DFT results

At the revPBE level, the (110) facet of MnCoPd2 [Pmmm, #47] (6.7 Å thick film) shows a total magnetic moment per atom of 1.7 μ_B/atom.

According to PBE0@PBE, NaSrP [P-62m] has a calculated electronic band gap of 2.8 eV.

At the vdW-DF-cx level, Zr2WTiSe8 [P2/m, #10] shows a density of states N(E) averaged over approximately EF ± 0.4 eV of 0.477 states/eV per atom.

At the LDA level, an atomically thin sheet of PbNiI4 [C2/m, #12] (layer count 1) shows a total magnetic moment per atom of 0.3 μ_B/atom.

According to WC, a neutral Zr-on-Ge antisite defect (Zr_Ge) in ZrGeSi4N8 [C2/m, #12] (56-atom supercell) has a calculated largest gap near EF of 1.131 eV and a calculated occupied-unoccupied gap of 1.131 eV.

At the PBEsol level, the (100) facet of TiNbGe2Si2 [C2, #5] (4.3 Å thick film) shows a density of states N(E) averaged over approximately EF ± 0.2 eV of 0.505 states/eV per atom.

At the r²SCAN level, a film with its surfaces parallel to the (11-20) planes of CoNiGeSi3 (≈8 Å thick, Co → Pt substitution at the outermost Co sites) shows a work function φ of 4.8 eV.

At the PBEsol level, Na3In2CoO6 [C2/m, #12] shows a cell length a of 5.433 Å, a cell length b of 9.404 Å, a c of 5.672 Å and a lattice parameter β (conventional cell) of 108.6 °.